Calculations on neutral O at an interstitial site in orthorhombic HfTa3C4 [Cmmm, No. 65] (32-atom supercell, elemental reference states) with HSE06 (remark: doubtful: it includes the strain energy of another functional's geometry) yield a formation energy of 1.95 eV.
With HISS, we obtain for the (110) surface of Mg5Rh4In [P4/mmm] (8.8 Å film) a density of states within about 0.2 eV of the Fermi energy of 0.373 states/eV per atom.
With HSE06, we obtain for the tetragonal YFe2Ge2(100) surface [I4/mmm, No. 139] (thickness t = 7.9 Å) (remark: doubtful) a work function Φ of 4.23 eV.
Calculations on monoclinic ordered Hf0.5Zr0.5Mo2O8 [C2/m, No. 12] with r2SCAN+D3(BJ) yield a ΔHf of -2.60 eV atom⁻¹.
With HSE06, we obtain for the monoclinic Ca3Pd4Sn2(010) surface [C2/m, No. 12] (thickness t = 4.5 Å) a work function Φ of 2.72 eV.
Calculations on As2OS2 [C2/m] with HSE06+D3 yield an electron band mass of 0.47 mₑ.
Calculations on a neutral Hf-on-Zr antisite (site 1 of 2) in monoclinic ordered Hf0.6Zr0.4N [Cm, No. 8] (periodic cell with 30 atoms) with r²SCAN yield a density of states within about 0.4 eV of the Fermi energy of 0.305 states/eV per atom.
With PET-MAD-S 1.6 (machine-learned potential), we obtain for the (001) surface of MgS2 [Pa-3] (12.1 Å film) a surface energy of 0.46 J/m².
With r²SCAN, we obtain for Sc5Te2 [Cmcm] a density of states within about 0.4 eV of the Fermi energy of 0.965 states/eV per atom.
With HSE06, we obtain for Ag substituting for Cd in tetragonal ordered Cd0.5Zn0.5SiAs2 [I-4, No. 82] (site fraction 1/5) a calculated widest DOS gap near the Fermi level EF of 1.475 eV and a calculated E_LUMO − E_HOMO of 0.000 eV.
With r²SCAN, we obtain for Li substituting for Au in tetragonal CuAuSn [I4/mmm, No. 139] (site fraction 1/10) a density of states within about 0.4 eV of the Fermi energy of 0.296 states/eV per atom.
With PBEsol, we obtain for monoclinic ordered Mg2Sn0.5Ge0.5O4 [Cm, No. 8] a ΔHf of -2.33 eV atom⁻¹.